Task: estimate the DFT-r2SCAN result for the (100) surface of Pd2PtGe2 in Cmc21 (3.8 Å film).
Answer: surface energy γ 1.23 J/m²

Task: estimate the PET-OMAD-S (machine-learned potential) result for In2Al3P2As3 in C2.
Answer: enthalpy of formation -0.37 eV/atom